Relaxed structures from a DFT study of interstitial Ni at the P core of the 30° Shockley partial in InP (F-43m)

They can include metastable forms and reference structures, such as a clean host or a free molecule. Learned potentials proposed many of the starting structures, and made any amorphous part.

The defect in the dipole's cell (In288NiP288, charge +1, net moment 1 μB), relaxed in r2SCAN:
577
Lattice="22.3452 -20.4671 0.9988 21.172 20.4671 -0.9253 0 0 16.707" pbc="T T T"
P 13.009 9.784 -0.406
P 27.515 9.779 -0.254
In 15.437 10.629 -0.278
In 29.91 10.645 -0.339
P 15.466 13.194 -0.256
P 17.903 6.387 -0.224
P 25.146 6.377 -0.19
In 20.32 7.229 -0.188
In 27.548 7.226 -0.248
P 20.289 9.784 -0.207
In 22.702 10.63 -0.202
P 22.703 13.186 -0.165
In 17.892 14.04 -0.177
In 25.109 14.037 -0.199
P 22.822 2.968 -0.095
In 18.009 3.836 -0.127
In 25.222 3.823 -0.122
P 17.963 16.6 -0.087
P 25.136 16.592 -0.118
In 20.388 17.468 -0.064
In 22.948 0.416 0.038
P 20.548 -0.433 0.058
In 15.892 0.431 0.073
P 18.301 -3.834 0.22
In 20.707 -2.984 0.181
In 27.993 -2.982 0.247
In 13.571 -3.079 0.332
P 13.578 -0.537 0.255
P 30.526 -7.224 0.396
P 32.977 -3.75 0.381
In 11.18 -6.571 0.489
In 32.949 -6.334 0.489
P 11.232 -4.058 0.506
P 8.74 -7.283 0.621
In 6.354 -3.004 0.737
In 35.417 -2.933 0.843
P 6.401 -0.44 0.863
In 4.066 0.469 0.983
P 42.943 -0.439 1.083
In 40.547 0.425 1.147
P 4.415 3.004 1.229
P 35.61 -0.396 1.255
In 6.873 3.83 1.28
P 6.925 6.387 1.403
In 35.924 3.896 1.513
P 35.97 6.442 1.554
In 9.368 7.189 1.593
P 9.98 -0.65 1.668
P 11.894 2.911 1.686
P 33.522 3.127 1.69
In 31.148 7.288 1.706
P 31.134 9.831 1.731
In 11.797 10.663 1.663
P 14.246 6.374 1.761
P 28.766 6.388 1.832
P 16.655 9.784 1.821
In 26.313 10.628 1.842
In 14.307 3.814 1.857
In 28.826 3.832 1.903
P 21.53 6.378 1.909
In 16.671 7.223 1.851
In 23.94 7.225 1.9
P 23.907 9.78 1.885
In 19.075 10.631 1.879
P 19.092 13.19 1.914
P 26.307 13.182 1.875
In 21.508 14.044 1.931
P 31.268 -0.457 1.998
P 19.21 2.973 1.982
P 26.434 2.971 1.968
In 21.615 3.824 1.987
P 21.566 16.602 2.02
In 23.977 17.468 1.993
P 24.183 -0.441 2.124
In 26.578 0.418 2.089
In 21.927 -16.618 2.241
P 16.976 -0.433 2.224
In 12.247 0.408 2.191
In 19.371 0.424 2.16
P 19.52 -17.484 2.288
P 22.001 -14.061 2.329
In 24.416 -13.208 2.333
In 21.996 -6.39 2.342
P 21.933 -3.836 2.272
In 17.115 -2.985 2.319
In 24.343 -2.991 2.278
In 33.51 0.661 2.326
In 17.202 -13.188 2.392
P 17.203 -10.637 2.425
P 24.442 -10.649 2.368
In 19.611 -9.79 2.374
In 26.861 -9.805 2.412
P 19.586 -7.237 2.363
P 26.855 -7.246 2.386
P 14.729 -3.87 2.445
P 29.232 -3.839 2.364
In 31.65 -2.96 2.403
In 14.763 -6.42 2.464
In 29.275 -6.397 2.463
In 9.967 -3.115 2.492
P 31.73 -10.697 2.551
In 12.378 -9.82 2.568
P 12.362 -7.274 2.613
P 34.164 -7.226 2.602
In 7.535 -6.439 2.719
In 36.598 -6.405 2.822
P 7.56 -3.888 2.777
In 7.824 0.424 2.804
P 36.658 -3.843 2.91
In 39.105 -3.012 3.008
P 2.966 -0.438 3.085
In 0.576 0.436 3.143
P 39.363 -0.462 3.222
In 36.978 0.378 3.327
P 8.139 2.928 3.358
P 37.094 2.96 3.56
In 10.604 3.718 3.725
P 10.587 6.304 3.713
In 34.777 7.274 3.662
In 32.381 3.989 3.81
P 32.35 6.514 3.797
In 13.005 7.207 3.831
P 13.007 9.782 3.772
In 29.929 10.655 3.833
In 27.56 7.239 3.923
P 27.528 9.793 3.921
In 15.433 10.631 3.899
P 15.457 13.196 3.923
P 15.524 2.968 3.993
P 30.043 2.968 3.973
In 17.954 3.815 4.04
P 17.888 6.372 3.954
P 25.158 6.38 3.984
In 20.308 7.221 3.989
P 20.287 9.78 3.969
In 22.7 10.633 3.974
P 22.714 13.192 4.009
In 17.882 14.038 4.005
In 25.124 14.051 3.976
In 30.128 0.391 4.129
P 22.834 2.97 4.08
In 25.23 3.825 4.051
P 17.943 16.597 4.103
P 25.188 16.612 4.055
In 20.365 17.461 4.117
P 20.603 -0.439 4.234
P 27.742 -0.45 4.212
In 22.994 0.42 4.211
P 23.127 -17.474 4.321
In 25.55 -16.611 4.32
In 15.668 0.423 4.261
In 18.312 -16.624 4.383
P 25.627 -14.054 4.42
In 20.794 -13.204 4.421
P 23.208 -7.24 4.437
P 18.331 -3.843 4.399
P 25.566 -3.844 4.384
In 20.73 -2.99 4.36
In 27.982 -2.992 4.425
P 13.227 -0.433 4.413
P 18.387 -14.064 4.466
In 28.054 -13.21 4.482
P 20.811 -10.646 4.46
P 28.09 -10.647 4.507
In 16.008 -9.805 4.53
In 23.224 -9.796 4.451
P 15.986 -7.258 4.532
In 18.385 -6.395 4.458
In 25.625 -6.398 4.461
P 32.99 -3.735 4.547
In 13.481 -2.986 4.493
P 13.606 -10.654 4.623
In 30.52 -9.804 4.617
P 30.533 -7.228 4.565
In 11.12 -6.366 4.675
In 32.952 -6.322 4.659
P 11.066 -3.778 4.697
P 8.737 -7.26 4.798
In 6.432 -3.002 4.904
In 35.457 -2.979 5.01
P 6.723 -0.441 4.989
In 4.28 0.429 5.123
In 33.597 0.653 5.139
P 42.877 -0.446 5.276
In 40.492 0.428 5.353
P 4.435 2.984 5.393
In 6.875 3.819 5.432
P 35.841 -0.475 5.463
P 6.929 6.382 5.567
In 35.957 3.905 5.665
P 35.982 6.448 5.736
In 9.362 7.204 5.766
In 11.796 10.669 5.837
P 11.831 2.892 5.941
P 33.574 3.103 5.867
P 14.23 6.356 5.948
In 31.145 7.296 5.905
P 31.134 9.838 5.915
In 28.825 3.835 6.04
P 28.764 6.392 6.007
In 16.659 7.212 6.03
P 16.65 9.775 5.995
In 26.311 10.622 6.015
P 19.2 2.974 6.136
P 26.434 2.971 6.145
In 14.273 3.79 6.06
P 21.53 6.376 6.081
In 23.939 7.223 6.069
P 23.904 9.778 6.059
In 19.072 10.623 6.054
P 19.095 13.183 6.087
P 26.299 13.176 6.056
In 21.509 14.041 6.103
P 31.484 -0.382 6.207
In 21.609 3.822 6.151
P 21.571 16.6 6.185
In 23.98 17.475 6.15
P 16.973 -0.437 6.308
P 24.175 -0.443 6.323
In 19.368 0.425 6.286
In 26.564 0.419 6.295
In 21.911 -16.612 6.407
P 19.504 -17.481 6.459
P 21.996 -14.055 6.501
In 24.409 -13.193 6.501
P 24.443 -10.636 6.539
In 21.999 -6.392 6.526
P 14.719 -3.862 6.546
P 21.936 -3.838 6.461
P 29.261 -3.812 6.532
In 17.109 -2.988 6.47
In 24.345 -2.993 6.461
In 17.213 -13.186 6.57
P 17.209 -10.636 6.615
In 19.616 -9.79 6.557
In 26.863 -9.79 6.581
P 19.588 -7.236 6.55
P 26.865 -7.23 6.557
In 14.764 -6.415 6.612
In 29.288 -6.375 6.627
In 31.681 -2.912 6.571
In 12.102 0.412 6.6
P 31.728 -10.686 6.726
In 12.379 -9.823 6.703
P 12.365 -7.277 6.704
P 34.162 -7.221 6.776
In 7.528 -6.453 6.905
In 9.927 -3.108 6.917
In 36.598 -6.411 7.011
P 7.527 -3.906 6.996
P 36.652 -3.85 7.114
In 39.092 -2.998 7.198
P 2.993 -0.43 7.175
In 7.666 0.442 7.22
In 0.6 0.435 7.264
P 39.317 -0.444 7.45
In 36.937 0.464 7.565
P 8.054 2.966 7.564
P 9.919 -0.634 7.732
P 37.105 3.013 7.748
In 34.768 7.292 7.834
In 10.514 3.751 7.939
P 10.568 6.332 7.898
P 13.007 9.787 7.947
In 32.372 3.907 7.951
P 32.363 6.457 7.969
In 12.998 7.213 8.011
In 29.91 10.645 8.012
P 30.013 3.005 8.147
P 17.9 6.387 8.129
In 27.549 7.225 8.098
P 20.287 9.783 8.146
P 27.516 9.779 8.097
In 15.437 10.625 8.077
P 15.469 13.189 8.099
In 30.208 0.463 8.243
P 15.571 2.978 8.164
P 22.822 2.968 8.25
In 17.982 3.835 8.207
In 25.222 3.824 8.222
P 25.146 6.377 8.161
In 20.317 7.227 8.164
In 22.7 10.629 8.15
P 22.7 13.185 8.188
In 17.894 14.038 8.178
In 25.106 14.035 8.153
P 25.127 16.59 8.234
P 17.967 16.598 8.268
In 20.392 17.467 8.292
P 20.546 -0.432 8.407
P 27.819 -0.433 8.374
In 15.864 0.446 8.416
In 22.948 0.416 8.388
P 23.113 -17.475 8.48
In 25.525 -16.606 8.461
In 20.709 -2.983 8.534
P 13.528 -0.493 8.515
In 18.339 -16.613 8.57
P 18.397 -14.057 8.647
P 25.62 -14.05 8.58
In 20.804 -13.201 8.601
In 28.043 -13.203 8.637
P 20.823 -10.644 8.638
In 23.235 -9.794 8.631
P 23.221 -7.237 8.615
In 18.369 -6.388 8.634
In 25.638 -6.391 8.637
P 18.303 -3.832 8.572
P 25.585 -3.834 8.561
In 28.003 -2.982 8.593
P 28.084 -10.64 8.675
In 15.991 -9.789 8.705
P 15.961 -7.235 8.708
P 30.526 -7.21 8.737
P 32.973 -3.742 8.727
In 13.557 -3.047 8.657
P 13.579 -10.623 8.801
In 30.507 -9.78 8.779
In 11.18 -6.566 8.841
In 32.951 -6.329 8.836
P 11.228 -4.051 8.853
P 8.74 -7.282 8.974
In 6.343 -3.008 9.088
In 35.417 -2.963 9.189
P 6.379 -0.444 9.217
In 4.045 0.465 9.332
P 42.962 -0.442 9.447
In 40.572 0.426 9.51
P 35.658 -0.416 9.614
P 4.338 3.006 9.565
In 6.757 3.863 9.589
P 6.895 6.414 9.743
In 35.963 3.913 9.859
P 35.977 6.453 9.907
In 9.319 7.275 9.913
P 9.943 -0.655 9.972
P 11.949 2.912 10.038
In 11.8 10.671 10.016
P 33.548 3.156 10.07
P 14.256 6.389 10.117
In 31.145 7.297 10.055
P 31.134 9.839 10.085
In 14.335 3.835 10.232
In 28.815 3.842 10.242
P 28.764 6.396 10.184
In 16.681 7.232 10.21
In 23.939 7.227 10.249
P 16.659 9.79 10.178
P 23.906 9.782 10.236
In 19.079 10.634 10.234
In 26.313 10.629 10.192
P 26.305 13.183 10.227
P 19.204 2.976 10.312
P 26.428 2.973 10.317
In 21.61 3.825 10.327
P 21.531 6.379 10.26
P 19.096 13.192 10.27
In 21.511 14.044 10.286
P 31.309 -0.449 10.408
In 26.578 0.421 10.436
P 21.569 16.602 10.377
In 23.98 17.469 10.351
P 24.184 -0.44 10.474
In 12.214 0.336 10.499
In 19.357 0.428 10.501
In 33.549 0.678 10.507
P 19.529 -17.483 10.641
In 21.935 -16.615 10.591
P 21.935 -3.835 10.626
In 24.347 -2.991 10.631
P 16.958 -0.428 10.558
P 22.005 -14.059 10.681
In 17.213 -13.183 10.745
In 24.419 -13.205 10.682
P 24.446 -10.647 10.72
In 19.617 -9.788 10.728
P 19.589 -7.235 10.716
P 26.86 -7.239 10.739
In 22 -6.389 10.696
P 29.241 -3.829 10.718
In 17.108 -2.98 10.663
P 17.208 -10.633 10.78
In 26.865 -9.799 10.762
In 14.757 -6.4 10.809
In 29.281 -6.391 10.813
P 14.714 -3.844 10.777
In 9.955 -3.114 10.836
In 31.668 -2.977 10.769
P 31.714 -10.634 10.892
In 12.378 -9.811 10.92
P 12.361 -7.263 10.967
P 34.166 -7.219 10.953
In 7.533 -6.439 11.071
P 7.553 -3.889 11.128
In 7.813 0.437 11.139
In 36.603 -6.41 11.177
P 36.663 -3.846 11.263
In 39.111 -3.016 11.362
P 2.974 -0.438 11.449
In 0.586 0.435 11.509
P 39.37 -0.463 11.581
In 37.004 0.41 11.672
P 7.974 2.963 11.662
P 37.114 2.977 11.915
In 10.321 3.935 11.86
P 10.54 6.438 12.04
In 34.779 7.279 12.013
P 32.348 6.526 12.149
P 13.007 9.782 12.126
Ni 12.092 2.303 12.188
In 32.347 4.007 12.16
In 13.015 7.204 12.187
In 29.929 10.667 12.185
P 15.573 2.972 12.348
P 30.019 2.987 12.327
P 17.901 6.377 12.308
P 25.155 6.385 12.336
In 20.317 7.227 12.344
In 27.555 7.247 12.274
P 20.293 9.785 12.323
P 27.529 9.8 12.273
In 15.433 10.634 12.256
In 22.706 10.637 12.329
P 15.458 13.199 12.279
In 25.129 14.055 12.331
P 22.824 2.973 12.425
In 17.989 3.819 12.391
In 25.22 3.83 12.398
P 22.72 13.196 12.364
In 17.885 14.038 12.36
P 25.196 16.617 12.411
In 30.099 0.424 12.491
P 17.946 16.597 12.458
In 20.369 17.461 12.474
P 27.733 -0.451 12.564
P 20.59 -0.436 12.575
In 15.681 0.425 12.614
In 22.981 0.422 12.553
P 23.115 -17.474 12.682
In 18.34 -16.616 12.741
In 25.53 -16.607 12.685
P 18.323 -3.839 12.746
P 25.569 -3.843 12.739
In 20.724 -2.988 12.709
P 18.394 -14.058 12.822
P 25.62 -14.052 12.777
In 20.803 -13.202 12.777
In 28.04 -13.199 12.836
P 20.816 -10.645 12.814
In 23.23 -9.796 12.807
P 23.211 -7.239 12.792
In 18.383 -6.392 12.808
In 25.629 -6.399 12.818
In 13.49 -2.953 12.839
In 27.986 -2.996 12.782
P 13.232 -0.386 12.788
P 28.085 -10.638 12.864
In 16.007 -9.795 12.879
P 15.981 -7.247 12.877
P 30.528 -7.216 12.923
P 32.987 -3.749 12.911
P 13.605 -10.649 12.974
In 30.509 -9.788 12.979
In 11.122 -6.343 13.028
In 32.954 -6.338 13.018
P 11.07 -3.75 13.047
P 8.741 -7.248 13.15
In 6.441 -2.995 13.259
P 6.747 -0.433 13.344
In 35.447 -2.997 13.355
In 4.297 0.425 13.484
P 42.879 -0.446 13.637
In 40.495 0.432 13.714
In 33.552 0.671 13.663
P 35.792 -0.464 13.762
P 4.414 2.982 13.758
In 6.835 3.835 13.814
P 6.915 6.393 13.925
In 35.97 3.911 14.018
P 35.978 6.452 14.089
In 9.336 7.236 14.146
P 33.564 3.134 14.205
In 11.799 10.668 14.195
P 11.984 2.777 14.3
P 14.241 6.344 14.298
In 31.137 7.307 14.257
P 16.654 9.777 14.349
P 31.131 9.846 14.266
In 14.344 3.773 14.439
In 28.8 3.849 14.401
P 21.535 6.378 14.437
P 28.757 6.402 14.359
In 16.664 7.214 14.38
In 23.942 7.226 14.425
P 23.907 9.78 14.414
In 19.075 10.626 14.408
In 26.313 10.626 14.371
P 19.098 13.185 14.442
P 26.304 13.18 14.411
P 19.213 2.976 14.498
P 26.416 2.973 14.493
In 21.618 3.824 14.509
In 21.513 14.043 14.457
P 21.576 16.602 14.541
In 23.987 17.476 14.508
P 31.432 -0.406 14.554
In 19.376 0.426 14.641
In 26.537 0.421 14.64
P 16.985 -0.44 14.662
P 24.153 -0.444 14.667
P 19.512 -17.48 14.824
In 21.921 -16.612 14.778
P 21.929 -3.838 14.811
In 17.108 -2.99 14.824
In 24.339 -2.994 14.813
P 21.998 -14.056 14.861
In 17.213 -13.183 14.923
In 24.412 -13.196 14.866
P 24.445 -10.639 14.898
In 19.614 -9.789 14.909
In 26.866 -9.794 14.947
P 19.584 -7.235 14.901
P 26.865 -7.234 14.917
In 21.995 -6.392 14.877
P 14.714 -3.855 14.899
P 29.256 -3.815 14.894
In 31.682 -2.943 14.942
P 17.206 -10.633 14.964
In 14.763 -6.408 14.962
In 29.287 -6.381 14.995
P 31.722 -10.664 15.088
In 12.378 -9.817 15.055
P 12.363 -7.271 15.054
P 34.164 -7.223 15.135
In 12.174 0.366 15.064
In 7.532 -6.446 15.259
In 9.939 -3.096 15.282
In 36.596 -6.402 15.364
P 7.537 -3.899 15.35
P 36.643 -3.837 15.467
In 39.087 -2.998 15.549
P 3.004 -0.428 15.535
In 0.608 0.435 15.623
In 7.705 0.442 15.577
P 39.278 -0.44 15.786
In 36.89 0.466 15.927
P 8.094 2.966 15.892
P 9.949 -0.633 16.136
P 37.091 3.013 16.105
In 10.577 3.723 16.208
P 10.584 6.31 16.226
In 34.764 7.289 16.193
In 32.35 3.913 16.323
P 32.356 6.461 16.313
In 13.006 7.209 16.356
P 15.613 2.964 16.547
P 29.994 3.004 16.49
In 30.162 0.463 16.605
P 27.781 -0.436 16.711
P 23.129 -17.476 16.85
In 18.328 -16.614 16.927
In 25.547 -16.613 16.85
P 25.624 -14.056 16.946
P 25.577 -3.838 16.913
P 18.391 -14.057 17.001
In 20.799 -13.202 16.957
In 28.05 -13.216 17.016
P 28.088 -10.652 17.041
P 20.818 -10.645 16.992
In 23.231 -9.796 16.986
P 23.216 -7.239 16.968
In 18.366 -6.389 16.988
In 25.632 -6.394 16.994
In 15.988 -9.791 17.057
P 15.958 -7.237 17.058
P 13.577 -10.626 17.151
In 30.512 -9.796 17.161
